Simulation summary

formula & symmetry & case & functional & remark & result \\
\hline
C$_3$MoNbTa$_4$ & P3m1 & - & DFT (r2SCAN) & doubtful: the k-mesh, or the interpolation on it, may be too coarse & density of states within about 0.2 eV of the Fermi level 0.316 states/eV per atom \\
AgHfZn & P$\bar{6}$m2 & - & DFT (r2SCAN) & - & density of states within about 0.2 eV of the Fermi level 0.539 states/eV per atom; mean Fermi velocity 5.087 10⁵ m/s \\
AgGaY & P6$_3$/mmc & - & HSEsol & - & density of states within about 0.2 eV of the Fermi level 0.478 states/eV per atom \\
Ti3MoIr2 & Cmmm & -0.5% biaxial strain in the (001) plane & DFT (r2SCAN) & - & density of states within about 0.2 eV of the Fermi level 0.387 states/eV per atom; energy relative to the unstrained cell 0.958 meV/atom; mean in-plane stress, positive in tension -1.773 GPa \\
HfVNi2Ge4 & P4mm & on the lattice of HfTiNi2Ge4 & hybrid DFT (HSE06) & doubtful: the cells may be in different spin or electronic states, so their differences needn't come from the stated change & density of states within about 0.2 eV of the Fermi level 0.322 states/eV per atom \\
YScPtPd & F-43m & - & vdW-DF2 & - & density of states within about 0.2 eV of the Fermi level 0.701 states/eV per atom; mean Fermi velocity 5.388 10⁵ m/s \\
Zr2Sn & Cmmm & - & hybrid DFT (HSE06) & - & density of states within about 0.2 eV of the Fermi level 0.533 states/eV per atom; shear modulus (Hill average) 50.59 GPa; Young's modulus (Hill average) 131.4 GPa; Poisson's ratio (Hill average) 0.299; longitudinal speed of sound in a polycrystal 4.833 km/s; transverse speed of sound in a polycrystal 2.590 km/s \\
Zr3Cd & Pm-3m & - & DFT (r2SCAN) & - & density of states within about 0.2 eV of the Fermi level 0.866 states/eV per atom; mean Fermi velocity 2.819 10⁵ m/s; Drude plasma energy (mean over directions) 3.371 eV; resistivity times mean free path, ρλ (mean over directions) 17.21 10⁻¹⁶ Ω m² \\
ZrTiAs & I4/mmm & at 5 GPa & DFT-LDA & - & density of states within about 0.2 eV of the Fermi level 0.531 states/eV per atom \\
AgY & P6$_3$/mmc & - & DFT (r2SCAN) & - & density of states within about 0.2 eV of the Fermi level 0.844 states/eV per atom; shear modulus (Hill average) 11.45 GPa; Young's modulus (Hill average) 32.33 GPa; elastic constant C11 65.07 GPa; elastic constant C12 57.68 GPa; elastic constant C13 57.99 GPa \\
Pt$_2$Si$_2$Zn & C2/m & - & DFT (PBEsol) & - & density of states within about 0.2 eV of the Fermi level 0.283 states/eV per atom; shear modulus (Hill average) 60.74 GPa; Young's modulus (Hill average) 161.9 GPa; Drude plasma energy (mean over directions) 4.387 eV; resistivity times mean free path, ρλ (mean over directions) 17.48 10⁻¹⁶ Ω m²; Poisson's ratio (Hill average) 0.333 \\
AuNi & Pm-3m & - & DFT-LDA & - & density of states within about 0.2 eV of the Fermi level 1.355 states/eV per atom; mean Fermi velocity 2.566 10⁵ m/s \\